Calculated properties

| formula | symmetry | case | functional | result |
|---|---|---|---|---|
| NiLaN3 | C2/m, No. 12 | (100) slab, NSP calculation | r²SCAN | ionization potential 3.77 eV |
| La5N4H | C2/m, No. 12 | - | r²SCAN | ΔE_f -1.36 eV per atom |